DFT results

With DFT (PBEsol), we obtain for V$_{5}$Tl (Cmmm, no. 65) (remark: without LO-TO splitting) a highest optical phonon frequency at Γ of 316 cm-1.

With rVV10, we obtain for C$_{2}$H$_{2}$N$_{6}$O$_{4}$ (P2$_{1}$/c, no. 14) (remark: without LO-TO splitting) a highest optical phonon frequency at Γ of 3105 cm-1.

Calculations on Ag$_{7}$Pd$_{2}$ (I4/mmm, no. 139) with EAM (force field) (remark: without LO-TO splitting) yield a highest optical phonon frequency at Γ of 181 cm-1.

With HSE06 hybrid DFT, we obtain for CoGa2Al6 (P-62m) (remark: without LO-TO splitting) a highest optical phonon frequency at Γ of 330 cm-1.

Calculations on IrCo$_{5}$Ni$_{4}$ (P3m1, no. 156) with MACE-MPA-0 (machine-learned potential) (remark: without LO-TO splitting) yield a highest optical phonon frequency at Γ of 260 cm-1.

Calculations on C$_{6}$H$_{3}$Cl$_{2}$NO$_{2}$ (P2$_{1}$/m, no. 11) (at 2 GPa) with r2SCAN+D3(BJ) (remark: without LO-TO splitting) yield a highest optical phonon frequency at Γ of 3239 cm-1.

With SevenNet-0 (machine-learned potential), we obtain for NpBr4 (I41/amd) (remark: without LO-TO splitting) a highest optical phonon frequency at Γ of 159 cm-1.

With DFT (PBEsol), we obtain for UNi$_{5}$ (F$\bar{4}$3m, no. 216) (+3% biaxial strain in the (001) plane) (remark: without LO-TO splitting) a highest optical phonon frequency at Γ of 395 cm-1.

With SevenNet-l3i5 (machine-learned potential), we obtain for Pd$_{3}$Ni$_{5}$ (Cmmm, no. 65) (remark: without LO-TO splitting) a highest optical phonon frequency at Γ of 235 cm-1.

With PET-OMat-S (machine-learned potential), we obtain for Ni$_{7}$AlGe$_{2}$ (I4/mmm, no. 139) (remark: without LO-TO splitting) a highest optical phonon frequency at Γ of 323 cm-1.

Calculations on K$_{2}$ZnGeSe$_{4}$ (P4/nbm, no. 125) with SevenNet-0 (machine-learned potential) (remark: without LO-TO splitting) yield a highest optical phonon frequency at Γ of 254 cm-1.

With PET-OMAD-S (machine-learned potential), we obtain for Cd$_{2}$Zn$_{2}$SeTe$_{3}$ (Fmm2, no. 42) (remark: without LO-TO splitting) a highest optical phonon frequency at Γ of 190 cm-1.

Calculations on Cd7SSe5Te (R3m) with PET-OMat-S (machine-learned potential) (remark: without LO-TO splitting) yield a highest optical phonon frequency at Γ of 204 cm-1.

Calculations on Ti$_{4}$Ir$_{2}$Co (R$\bar{3}$m, no. 166) with PET-OMat-S (machine-learned potential) (remark: without LO-TO splitting) yield a highest optical phonon frequency at Γ of 265 cm-1.

With DFT (PBEsol), we obtain for Nb4AlGeC2 (P-6m2) (remark: without LO-TO splitting) a highest optical phonon frequency at Γ of 640 cm-1.

Calculations on CuAl (Pm-3m) (on the lattice of NiAl) with r2SCAN meta-GGA (remark: without LO-TO splitting) yield a highest optical phonon frequency at Γ of 316 cm-1.

Calculations on TaNiGa (Cmcm) with SevenNet-l3i5 (machine-learned potential) (remark: without LO-TO splitting) yield a highest optical phonon frequency at Γ of 207 cm-1.

With r2SCAN+D3(BJ), we obtain for XeC2O4F2 (C2/m) (at 1 GPa) (remark: without LO-TO splitting) a highest optical phonon frequency at Γ of 2382 cm-1.

Calculations on SrCdS2O8 (R-3) with DFT (PBEsol) (remark: without LO-TO splitting) yield a highest optical phonon frequency at Γ of 1122 cm-1.

Calculations on Cs$_{2}$HI (P4/mbm, no. 127) (+1% biaxial strain in the (001) plane) with DFT (PBEsol) (remark: without LO-TO splitting) yield a highest optical phonon frequency at Γ of 609 cm-1.

With CHGNet 0.3.0 (machine-learned potential), we obtain for NaNCO (R3m, no. 160) (at 12 GPa) (remark: without LO-TO splitting) a highest optical phonon frequency at Γ of 2307 cm-1.

With rVV10, we obtain for Pb$_{2}$CdO$_{2}$I$_{2}$ (C2/m, no. 12) (remark: without LO-TO splitting) a highest optical phonon frequency at Γ of 414 cm-1.

Calculations on Pd5Bi (Cmme) with DFT (PBEsol) (remark: without LO-TO splitting) yield a highest optical phonon frequency at Γ of 203 cm-1.

With SevenNet-l3i5 (machine-learned potential), we obtain for Co$_{2}$Pt$_{3}$Ni$_{2}$ (R3m, no. 160) (remark: without LO-TO splitting) a highest optical phonon frequency at Γ of 315 cm-1.